According to GGA-PBEsol, GeSiO4 (Cmmm) (ε_biax = -1% in the (001) plane) has a min. optical phonon freq. at Γ (imag. as negative) of 169.8 1/cm.
At the r²SCAN level, SnNiC (F-43m) shows a min. optical phonon freq. at Γ (imag. as negative) of -178.6 1/cm.
According to r²SCAN, SrN2 (I4/mmm) has a min. optical phonon freq. at Γ (imag. as negative) of 247.9 1/cm.
According to EAM (force field), Cu5Ni3 (P2/m) has a min. optical phonon freq. at Γ (imag. as negative) of 80.35 1/cm.
At the GGA-PBE level, PtK2F6 (P-3m1) (remark: doubtful) shows a min. optical phonon freq. at Γ (imag. as negative) of 13.61 1/cm.
At the PET-MAD-S 1.6 (machine-learned potential) level, WO3 (P4/nmm) (+3% uniaxial strain along [110], other dimensions held) shows a min. optical phonon freq. at Γ (imag. as negative) of -285.4 1/cm.
According to r²SCAN, Ni3SeO6 (R3) (remark: not the ground state) has a min. optical phonon freq. at Γ (imag. as negative) of 174.6 1/cm.
According to r²SCAN, B4 MgO (+2.4% strain along [0001], no Poisson relaxation) has a min. optical phonon freq. at Γ (imag. as negative) of 189.0 1/cm.
At the PET-OMat-S (machine-learned potential) level, Ir2CoHfSi4 (Pm) shows a min. optical phonon freq. at Γ (imag. as negative) of 60.65 1/cm.
At the SevenNet-0 (machine-learned potential) level, GaIn5N4As2 (P31m) shows a min. optical phonon freq. at Γ (imag. as negative) of 51.30 1/cm.
According to GGA-PBE, an isolated sheet of InTe has a min. optical phonon freq. at Γ (imag. as negative) of 31.51 1/cm.
At the MACE-MPA-0 (machine-learned potential) level, Ni2Pt3CoFe2 (Pmmm) shows a min. optical phonon freq. at Γ (imag. as negative) of 88.05 1/cm.
At the GGA-PBE level, NbLi2AsO6 (R3) shows a min. optical phonon freq. at Γ (imag. as negative) of 151.9 1/cm.
According to GFN1-xTB (tight binding), PtCo3Si4 (R3) has a min. optical phonon freq. at Γ (imag. as negative) of 92.54 1/cm.
At the PET-OMat-S (machine-learned potential) level, BiCuRb4Br3 (P-6m2) shows a min. optical phonon freq. at Γ (imag. as negative) of -61.82 1/cm.
At the r²SCAN level, ZnMg2O3 (P-3m1) shows a min. optical phonon freq. at Γ (imag. as negative) of 142.3 1/cm, a direction-averaged optical dielectric constant of 3.457, a direction-averaged n(0) of 1.859 and a birefringence (n_e − n_o) of -0.018.
At the optB86b-vdW level, cubic LaAlO3 (Pm-3m) (+1% biaxial strain in the (001) plane) shows a min. optical phonon freq. at Γ (imag. as negative) of 144.6 1/cm.
At the LDA level, AgInCl4 (C2/m) (-0.75% biaxial strain in the (100) plane) shows a min. optical phonon freq. at Γ (imag. as negative) of 37.66 1/cm.
At the GFN1-xTB (tight binding) level, rutile RuO2 (under an applied pressure of 3 GPa) shows a min. optical phonon freq. at Γ (imag. as negative) of 160.5 1/cm.
According to r²SCAN, PbSi5 (P3m1) has a min. optical phonon freq. at Γ (imag. as negative) of 56.41 1/cm.
According to GFN1-xTB (tight binding), 2H-SiC (P6_3mc) (ε_biax = +0.75% in the (0001) plane) has a min. optical phonon freq. at Γ (imag. as negative) of 231.3 1/cm.
According to SevenNet-l3i5 (machine-learned potential), Ta2MoOs (Fm-3m) (+1.5% biaxial strain in the (001) plane) has a min. optical phonon freq. at Γ (imag. as negative) of 103.0 1/cm.
At the PET-MAD-S 1.6 (machine-learned potential) level, Lu4PN3 (Pm-3m) shows a min. optical phonon freq. at Γ (imag. as negative) of 73.10 1/cm.
At the LDA level, SnSb (P6/mmm) (under an applied pressure of 3 GPa) shows a min. optical phonon freq. at Γ (imag. as negative) of 24.38 1/cm.
According to r²SCAN+rVV10, Al2SeS (P-6m2) has a min. optical phonon freq. at Γ (imag. as negative) of 25.93 1/cm.
According to SevenNet-l3i5 (machine-learned potential), Pd6MoZr (Pmm2) has a min. optical phonon freq. at Γ (imag. as negative) of 71.94 1/cm.
According to rigid-ion Morse (force field), SrSc2ZrO6 (P4/mmm) has a min. optical phonon freq. at Γ (imag. as negative) of -219.4 1/cm.
At the GGA-PBEsol level, Hf2SnO6 (P-3m1) (at 10 GPa) shows a min. optical phonon freq. at Γ (imag. as negative) of 95.25 1/cm.
At the PET-OMAD-S (machine-learned potential) level, InGaSb2 (P3m1) shows a min. optical phonon freq. at Γ (imag. as negative) of 28.22 1/cm.
According to SevenNet-l3i5 (machine-learned potential), NiCo2Fe (P-6m2) has a min. optical phonon freq. at Γ (imag. as negative) of 116.6 1/cm.
At the Stillinger-Weber (force field) level, an isolated sheet of Mo2SSe3 (uniaxially strained by +2% along a shortest lattice vector) shows a min. optical phonon freq. at Γ (imag. as negative) of 124.2 1/cm.
At the SevenNet-l3i5+D3(BJ) (machine-learned potential) level, Al2ScLuO6 (I-42m) (lattice fixed to that of LaScAl2O6) shows a min. optical phonon freq. at Γ (imag. as negative) of -250.0 1/cm.